Computed values

CrRuO4 [Cmmm] by r2SCAN+U -> Cr–O nearest-neighbor distance 1.93 angstrom, Ru–O nearest-neighbor distance 1.94 angstrom
Ta3Fe2 [P4/mmm] by r2SCAN -> Ta–Fe nearest-neighbor distance 2.65 angstrom, shortest Ta–Ta bond length 2.87 angstrom
C12H8Br2CuN2O5 [P-1] by r2SCAN+rVV10 -> H–O nearest-neighbor distance 0.98 angstrom, H–C nearest-neighbor distance 1.08 angstrom, C–O nearest-neighbor distance 1.23 angstrom, N–C nearest-neighbor distance 1.33 angstrom, C–Br nearest-neighbor distance 1.89 angstrom, Cu–O nearest-neighbor distance 1.92 angstrom
Li7MnN4 [P4_2/nmc] by r2SCAN -> Mn–N nearest-neighbor distance 1.80 angstrom, Li–N nearest-neighbor distance 2.03 angstrom
beta-RuP4 by r2SCAN -> shortest P–P bond length 2.16 angstrom, Ru–P nearest-neighbor distance 2.32 angstrom
Gd3Si2O6Cl5 [C2/m] by r2SCAN -> Si–O nearest-neighbor distance 1.61 angstrom, Gd–O nearest-neighbor distance 2.25 angstrom, Gd–Cl nearest-neighbor distance 2.68 angstrom
CaDyCuSe3 [Cmcm] by r2SCAN -> Cu–Se nearest-neighbor distance 2.43 angstrom, Dy–Se nearest-neighbor distance 2.84 angstrom, Ca–Se nearest-neighbor distance 2.99 angstrom
BaYPd2 [P4/mmm] by r2SCAN -> Y–Pd nearest-neighbor distance 2.97 angstrom, Ba–Pd nearest-neighbor distance 3.44 angstrom
YPtSb [Pnma] by r2SCAN -> Pt–Sb nearest-neighbor distance 2.67 angstrom, Y–Pt nearest-neighbor distance 3.03 angstrom
Gd4OsBr4 [C2/c] by r2SCAN+rVV10 -> Gd–Os nearest-neighbor distance 2.91 angstrom, Gd–Br nearest-neighbor distance 2.96 angstrom
Sr3V2S8 [R-3m] by r2SCAN -> V–S nearest-neighbor distance 2.12 angstrom, Sr–S nearest-neighbor distance 2.89 angstrom
NiCoGeO4 [Imma] by r2SCAN+U -> Ge–O nearest-neighbor distance 1.78 angstrom, Ni–O nearest-neighbor distance 2.07 angstrom, Co–O nearest-neighbor distance 2.09 angstrom
LiPaS3 [C2/m] by r2SCAN+rVV10 -> Pa–S nearest-neighbor distance 2.63 angstrom, Li–S nearest-neighbor distance 2.65 angstrom
CrB2 [P6_3/mmc] by r2SCAN -> shortest B–B bond length 1.68 angstrom, Cr–B nearest-neighbor distance 2.09 angstrom
RbAgZrBr6 [P-31c] by r2SCAN+rVV10 -> Zr–Br nearest-neighbor distance 2.64 angstrom, Ag–Br nearest-neighbor distance 2.86 angstrom, Rb–Br nearest-neighbor distance 3.35 angstrom
Co4(C2O4)(PO4)2·2H2O [P2_1/c] by r2SCAN+U+rVV10 -> H–O nearest-neighbor distance 0.98 angstrom, C–O nearest-neighbor distance 1.25 angstrom, P–O nearest-neighbor distance 1.53 angstrom, Co–O nearest-neighbor distance 2.01 angstrom
CrMn6Al5 [Cmmm] by r2SCAN -> Mn–Al nearest-neighbor distance 2.64 angstrom, Cr–Mn nearest-neighbor distance 2.65 angstrom
LaRh5As2 [Immm] by r2SCAN -> Rh–As nearest-neighbor distance 2.36 angstrom, La–As nearest-neighbor distance 3.19 angstrom
V8Mo [I4/mmm] by r2SCAN -> shortest V–V bond length 2.57 angstrom, V–Mo nearest-neighbor distance 2.62 angstrom
KIn2NpI6 [R3] by r2SCAN+rVV10 -> Np–I nearest-neighbor distance 3.10 angstrom, K–I nearest-neighbor distance 3.41 angstrom, In–I nearest-neighbor distance 3.42 angstrom
Ru4PdAl5 [P4/mmm] by r2SCAN -> Ru–Al nearest-neighbor distance 2.52 angstrom, Pd–Al nearest-neighbor distance 2.67 angstrom
Zr5NiRu4 [P4/mmm] by r2SCAN -> Zr–Ni nearest-neighbor distance 2.79 angstrom, Zr–Ru nearest-neighbor distance 2.82 angstrom
Hf5Ru4Cu [P4/mmm] by r2SCAN -> Hf–Ru nearest-neighbor distance 2.79 angstrom, Hf–Cu nearest-neighbor distance 2.81 angstrom
Y2Ni3CuP4 [P-4m2] by r2SCAN -> Ni–P nearest-neighbor distance 2.25 angstrom, Cu–P nearest-neighbor distance 2.35 angstrom, Y–P nearest-neighbor distance 2.99 angstrom
ordered Ta0.6875Nb0.3125 [Pm] by r2SCAN -> shortest Nb–Nb bond length 2.85 angstrom, Ta–Nb nearest-neighbor distance 2.85 angstrom
CoPt12Ga3 [P4/mmm] by r2SCAN -> Co–Pt nearest-neighbor distance 2.73 angstrom, shortest Pt–Pt bond length 2.73 angstrom, Pt–Ga nearest-neighbor distance 2.75 angstrom
Sc4PtGa3 [P4/mmm] by r2SCAN -> Sc–Pt nearest-neighbor distance 2.84 angstrom, Sc–Ga nearest-neighbor distance 2.89 angstrom
Cs2BaCeO4 [P2/m] by r2SCAN -> Ce–O nearest-neighbor distance 2.18 angstrom, Ba–O nearest-neighbor distance 2.66 angstrom, Cs–O nearest-neighbor distance 3.02 angstrom
W10Si3B3 [Fmm2] by r2SCAN -> shortest B–B bond length 2.14 angstrom, Si–B nearest-neighbor distance 2.28 angstrom, W–B nearest-neighbor distance 2.33 angstrom, W–Si nearest-neighbor distance 2.46 angstrom
Zr3Pd2Pt [P2_1/m] by r2SCAN -> Zr–Pd nearest-neighbor distance 2.76 angstrom, Zr–Pt nearest-neighbor distance 2.78 angstrom
Ac2ZnMnO6 [C2/m] by r2SCAN+U -> Mn–O nearest-neighbor distance 1.91 angstrom, Zn–O nearest-neighbor distance 2.06 angstrom, Ac–O nearest-neighbor distance 2.58 angstrom
Ta2FeCo9 [P4/mmm] by r2SCAN -> shortest Co–Co bond length 2.48 angstrom, Fe–Co nearest-neighbor distance 2.48 angstrom, Ta–Co nearest-neighbor distance 2.54 angstrom